Computed values

Within RPBE, a (110) film of MnFePdSi (about 8 Å thick) is found to have a magnetic moment of 1.22 μB per atom. A (001) film of Ti2Zn (about 11 Å thick, with Hf for the outermost Ti) was studied in r²SCAN, where its magnetic moment equals 0.12 μB per atom. Within vdW-DF-C09, a (10-10) film of CdO (about 12 Å thick, with Cu for the outermost Cd) is found to have a magnetic moment of 0.03 μB per atom. Within LDA, the (010) surface of Fe2CoNi [Cm, no. 8] (6.3 Å film) is found to have a magnetic moment of 1.98 μB per atom.